Simulation summary

Task: estimate the DFT-PBEsol result for Zr randomly substituted for Al in cubic Al [Fm-3m, no. 225] (5.8 defects per 100 lattice sites).
Answer: d<sub>min</sub>(Zr–Zr) 2.91 Å, d<sub>min</sub>(Zr–Al) 2.77 Å and d<sub>min</sub>(Al–Al) 2.73 Å

Q: What does binary-encounter-Bethe (BEB) theory on G0W0 levels//ωB97X-D3(BJ) give for gaseous ZnCpCl (name: chloro(cyclopentadienyl)zinc) (remark: not checked against measurements)?
A: The energy of the electron-impact ionisation cross-section maximum is 77 eV.

Task: estimate the binary-encounter-Bethe (BEB) theory on G0W0 levels//ωB97X-D3(BJ) result for gaseous LaBr2(NH2) (name: amidodibromolanthanum) (remark: not checked against measurements).
Answer: total electron-impact ionization cross section at 10 eV 0.0271 Å², total electron-impact ionization cross section at 12 eV 1.72 Å², total electron-impact ionization cross section at 15 eV 4.97 Å², total electron-impact ionization cross section at 20 eV 9.16 Å², total electron-impact ionization cross section at 30 eV 14.0 Å² and total electron-impact ionization cross section at 50 eV 17.4 Å²

Task: estimate the r²SCAN+rVV10 result for an unsupported (10-10) slab of corundum-type α-Al<sub>2</sub>O<sub>3</sub> (space group R-3c) containing 12 cation layers (Miller indices refer to a 4.8 × 4.8 × 13.0 Å cell, 2 O per 62 Å² cell on each surface replaced by 2 Cl each) (remark: not checked against measurements).
Answer: diagonal component of the surface stress tensor along the 4.75 Å cell edge (tension positive) 0.33 N/m, surface stress in the in-plane direction orthogonal to the 4.75 Å edge of the surface cell (positive values tensile) -2.01 N/m and unsigned shear surface stress along the cell's 4.75 Å side 0.00 N/m